| compound | symmetry | case | functional | V/N [Å^3/atom] |
|---|---|---|---|---|
| ordered ZnS0.75Se0.25 | R-3m | at 1.5 GPa | PET-OMat-S (machine-learned potential) | 17.0 |
| wurtzite BeS | - | - | DFT (PBEsol) | 14.2 |